Computed values

C49-TiSi$_2$(021)/Si(110) interface with Sc substituted for Ti, 1.19×10¹⁴ per cm²
functional: hybrid DFT (HSE06)
remark: an idealized interface; the same calculation in r2SCAN failed its lab check
electron injection barrier at the contact: 0.55 eV
Schottky barrier height to p-type material, φ$_{Bp}$: 0.60 eV

RuO$_2$/BeTe (110) interface
functional: r²SCAN with HSE06 band edges
remark: this method failed a lab check: a barrier's change between two contacts on one III–V crystal; this method failed a lab check: a barrier's change between two nitrides or other such compounds on Si or Ge
Φ$_{Bn}$: 2.16 eV
Φ$_{Bp}$: 0.25 eV

cubic Ni$_3$Ge (100) contact to trigonal Hf$_2$N$_2$S (01$\bar{1}$1)
functional: r²SCAN+rVV10 with HSE06 band edges
remark: this method failed a lab check: a barrier's change between two metals on one substrate
Φ$_{Bn}$: 0.44 eV
Φ$_{Bp}$: 1.31 eV

film of Rh (111) on MgO (001)
functional: r²SCAN+rVV10 with HSE06 band edges
Φ$_{Bn}$: 3.85 eV

Pd$_2$B/GaAs (110) interface
functional: r²SCAN with HSE06 band edges
remark: this method failed its lab check
Φ$_{Bn}$: 0.67 eV
Φ$_{Bp}$: 0.56 eV

face-centered cubic Pb (111) contact to hexagonal Ba$_4$Ta$_2$O$_9$ (0001)
functional: r²SCAN+rVV10 with HSE06 band edges
remark: this method failed a lab check: a barrier's change between two metals on one substrate
Φ$_{Bn}$: 2.26 eV
Φ$_{Bp}$: 3.34 eV

NiSi2 on Si(111), with segregated H
functional: r²SCAN with HSE06 band edges
remark: this method failed its lab check
Φ$_{Bn}$: 0.45 eV
Φ$_{Bp}$: 0.67 eV

MoPt2Si3 on AlAs(001)
functional: r²SCAN with HSE06 band edges
remark: this method failed its lab check
Φ$_{Bn}$: 1.03 eV
Φ$_{Bp}$: 0.97 eV

V/InAlAs$_2$ (001) interface
functional: r²SCAN with HSE06 band edges
remark: this method failed a lab check: a barrier's change between two contacts on one III–V crystal; this method failed a lab check: a barrier's change between two nitrides or other such compounds on Si or Ge
Φ$_{Bn}$: 0.64 eV
Φ$_{Bp}$: 0.72 eV

Fe2P-type Pd$_2$Si (11$\bar{2}$1) contact to orthorhombic Si$_2$N$_2$O (100)
functional: r²SCAN+rVV10 with HSE06 band edges
remark: this method failed a lab check: a barrier's change between two metals on one substrate
Φ$_{Bn}$: 3.95 eV
Φ$_{Bp}$: 2.70 eV

film of Cu$_3$Au (111) on GaN (11$\bar{2}$0)
functional: r²SCAN+rVV10 with HSE06 band edges
Φ$_{Bn}$: 1.46 eV

SrGe/Ge (100) interface
functional: r²SCAN with HSE06 band edges
Φ$_{Bn}$: 0.50 eV
Φ$_{Bp}$: 0.16 eV